Simulation summary

An Al atom (in C4H10AlO; bonded to O and C, and to 3 O of the surface) of reacted AlMe2(OiPr) (split into C4H10AlO (on Al and O) and CH3 (on Al)) on clean α-Al₂O₃(0001) surface (adsorbate coverage of 0.73 per nm²) was studied in r²SCAN ΔSCF on r²SCAN+rVV10 geometries (remark: its lab check passed, but had no case like this; other products may be lower), where its Al 2p3/2 chemical shift referenced to the substrate's own Al 2p3/2 line equals 1.32 eV, its initial-state term of ΔE_B(Al 2p3/2) relative to the substrate line equals 1.28 eV and its relaxation contribution to the Al 2p3/2 chemical shift with respect to the substrate peak equals 0.04 eV.